Simulation summary

## unmodified nickel (111), ordered monolayer of the thiol C11H24S (R-SH → RS* + ½ H2, R = undecyl), 3.85 molecules/nm², 1 per cell
rev-vdW-DF2 results
remark: this kind of calculation missed its lab check; such tilts were far too large
polar angle of the tail axis measured from the substrate normal: 46 deg

## (0001) face of 4H-SiC fully covered with OH, one on each surface Si atom, ordered monolayer of the aminosilane C15H33NSi (O-H* + R-SiMe2(NMe2) → O-SiMe2R* + HNMe2, R = undec-10-enyl), 3.05 molecules/nm², 1 per cell
rev-vdW-DF2 results
remark: this kind of calculation missed its lab check; on the hexagonally stacked one of this polytype's two terraces; such tilts were far too large; the reference surface relaxed to a lower form
polar angle of the tail axis measured from the substrate normal: 51 deg

## unmodified platinum (111), ordered monolayer of the thiol C11H24OS (R-SH → RS* + ½ H2, R = 11-hydroxyundecyl), 5 molecules/nm², 1 per cell
rev-vdW-DF2 results
remark: this kind of calculation missed its lab check; such tilts were far too large
polar angle of the tail axis measured from the substrate normal: 33 deg

## unmodified niobium (110), ordered monolayer of the phosphonic acid C4H11O3P (R-PO(OH)2 → RPO3H* + ½ H2, R = butyl), 4.34 molecules/nm², 1 per cell
rev-vdW-DF2 results
remark: this kind of calculation missed its lab check; such tilts were far too large
polar angle of the tail axis measured from the substrate normal: 37 deg